First-principles data

With HSE06, we obtain for Ca$_{6}$VS$_{7}$O [I4mm] (remark: doubtful: it includes the strain energy of another functional's geometry) a formation energy of -2.1 eV atom⁻¹.
With r2SCAN, we obtain for Zr$_{8}$Fe$_{3}$Pt [C222] (remark: doubtful: it includes the strain energy of another functional's geometry) a formation energy of -0.2 eV atom⁻¹.
Calculations on ordered NpOI$_{0.5}$Br$_{0.5}$ [Imma] with SevenNet-l3i5 (machine-learned potential) (remark: doubtful: it includes the strain energy of another functional's geometry) yield a formation energy of -2.2 eV atom⁻¹.
Calculations on Cu$_{6}$Zn$_{5}$Al [Cmmm] with r2SCAN yield a formation energy of -0.1 eV atom⁻¹.
With PET-OMat-S (machine-learned potential), we obtain for Nb$_{6}$Co$_{2}$BiSb [Pm] a formation energy of 0.0 eV atom⁻¹.
Calculations on Sc$_{6}$Sn$_{2}$O [Fm$\bar{3}$m] with PBEsol yield a formation energy of -1.1 eV atom⁻¹.
Calculations on IrCo$_{2}$AgAl$_{4}$ [R$\bar{3}$m] with r2SCAN yield a formation energy of -0.4 eV atom⁻¹.
Calculations on PdNiSn$_{4}$ [P4/mmm] with PBEsol yield a formation energy of -0.3 eV atom⁻¹.
Calculations on NbVMo$_{2}$F$_{12}$ [I4/mmm] with MS1 (remark: not the ground state; doubtful: it includes the strain energy of another functional's geometry) yield a formation energy of -2.6 eV atom⁻¹.
Calculations on PtS$_{2}$Cl$_{2}$ [C2/m] with r2SCAN+D3(BJ) yield a formation energy of -0.6 eV atom⁻¹.
With SevenNet-0 (machine-learned potential), we obtain for Sc$_{3}$Ru$_{2}$Ni [P4/mmm] a formation energy of -0.6 eV atom⁻¹.
With r2SCAN, we obtain for CsRb$_{4}$CuSb$_{2}$ [R$\bar{3}$m] a formation energy of -0.5 eV atom⁻¹.